First-principles data

crystal  case  method  spin multiplicity of the lowest electronic state
gaseous CoF⁺  cation of: cobalt monofluoride  ωB97M-V//ωB97X-D3(BJ)  4
gaseous CoOF  name: fluorooxocobalt  ωB97M-V//ωB97X-D3(BJ)  5